r²SCAN run on Tl2ZnSiTe4(100) slab in I-42m, #121, 12.5 Å thin film finished: E_vac − E_CBM = 4.63 eV
optB88-vdW run on Pb3Sn2SeTe4(110) slab in I4/mmm, #139, 12.6 Å thin film finished: E_vac − E_CBM = 3.83 eV